HfCuF6 (P-3) by HSE06 -> calculated bandgap 1.92 eV